First-principles data

crystal & space group & case & method & remark & result \\
\hline
oxygen interstitial (O_i) in the vicinity of the Si(001)–SiO$_{2}$ interface (structural model 3) & - & 0.1 Å into the Si from interface 1, bonded to 2 Si at charge 0, bonded to 2 Si at charge -2 & HSE06 & one site in one model; one charge is only metastable; its rebonding leaves an atom further out short of a bond; this method missed its lab check; includes rebonding & ΔQ (0/-2) 12.8 amu^½ Å \\
quartz (silicon(IV) oxide) & P3$_{2}$21 & nearest-neighbor $\mathrm{H_{i}}$–$\mathrm{S_{O}}$ pair, net spin 1 μB at charge +2 and 0 μB at charge +1, in a metastable form at charge +1 & HSE06 & the same atoms are lower as another defect; the pair isn't bound at some charges & ΔQ (+2/+1) 2.84 amu^½ Å; max. atomic displacement, +2/+1 0.21 angstrom \\
4H-carborundum & - & nearest-neighbor $\mathrm{O_{C}}$–$\mathrm{N_{C}}$ pair, on the hexagonal site of C and the hexagonal site of C, net spin 0 μB at charge +3 and 1 μB at charge +2 & r2SCAN & the pair isn't bound at some charges & ΔQ (+3/+2) 2.93 amu^½ Å; max. atomic displacement, +3/+2 0.58 angstrom \\
wurtzite AlN & P63mc & Os on Al's site, net spin 1 μB at charge +2 and 0 μB at charge +1 & DD-r²SCAN & - & ΔQ (+2/+1) 1.49 amu^½ Å; max. atomic displacement, +2/+1 0.09 angstrom \\
interstitial H near the interface of HfO2/SiO2 on Si0.75Ge0.25(001) strained to Si & - & 0.6 Å into the Si0.75Ge0.25 from interface 1, the upper (001) face of Si0.75Ge0.25 against SiO2, bonded to 2 Si at charge +1, bonded to 1 Si at charge -1 & HSE06 & one site in one model; its rebonding leaves an atom further out short of a bond; this method missed its lab check; includes rebonding & ΔQ (+1/-1) 7.4 amu^½ Å \\
oxygen at an interstitial site near the junction of orthorhombic-phase Hf$_{0.5}$Zr$_{0.5}$O$_{2}$(100) and amorphous SiO$_{2}$ & - & 4.8 Å into the amorphous SiO2 from interface 1, bonded to 2 Si at charge 0, bonded to 2 Si at charge -2 & HSE06 & one site in one model; the defect moves or rebonds away from this site; its depth differs with its charge; this method missed its lab check; includes rebonding & ΔQ (0/-2) 20.1 amu^½ Å \\
bixbyite diindium trioxide & Ia$\bar{3}$ & nearest-neighbor $\mathrm{V_{In}}$–$\mathrm{F_{O}}$ pair, on the In site with 6 O neighbours at a mean 2.19 Å, net spin 1 μB at charge +1 and 0 μB at charge 0 & HSE06 & one charge is never the lowest (negative U) & ΔQ (+1/0) 3.44 amu^½ Å; max. atomic displacement, +1/0 0.13 angstrom \\
a C vacancy near the interface of SiO2 on 4H-SiC(11-20) & - & 0.8 Å into the 4H-SiC from interface 2, at a site bonded to 1 O + 3 Si & HSE06 & one site in one model; one charge is only metastable; the defect moves or rebonds away from this site; includes a wider rearrangement of the stack; this method missed its lab check; includes rebonding & ΔQ (0/-2) 12.5 amu^½ Å \\
baddeleyite-type hafnium(IV) oxide & - & nearest-neighbor $\mathrm{H_{i}}$–$\mathrm{V_{O}}$ pair, on the O site with 3 Hf neighbours at a mean 2.08 Å, net spin 0 μB at charge +1 and 1 μB at charge 0 & r2SCAN & one charge is never the lowest (negative U) & ΔQ (+1/0) 2.21 amu^½ Å; max. atomic displacement, +1/0 0.13 angstrom \\
anatase titanium(IV) oxide & I4$_{1}$/amd & $\mathrm{Cu_{Ti}}$, net spin 5 μB at charge +2 and 4 μB at charge +1 & r2SCAN & the same atoms are lower as another defect & ΔQ (+2/+1) 2.16 amu^½ Å; max. atomic displacement, +2/+1 0.16 angstrom \\
interstitial hydrogen near the interface between amorphous Al$_{2}$O$_{3}$ and the underlying amorphous Si$_{3}$N$_{4}$ & - & 1.1 Å into the amorphous Si3N4 from interface 2, bonded to 1 O at charge +1, bonded to 1 Al + 1 Si at charge -1 & HSE06 & one site in one model; its depth differs with its charge; this method missed its lab check; includes rebonding & ΔQ (+1/-1) 7.7 amu^½ Å \\
Si (elemental silicon) & - & nearest-neighbor $\mathrm{Cr_{i}}$–$\mathrm{B_{Si}}$ pair, net spin 4 μB at charge +1 and 5 μB at charge 0 & r2SCAN & one charge would lose its carrier to a band & ΔQ (+1/0) 0.58 amu^½ Å; max. atomic displacement, +1/0 0.03 angstrom \\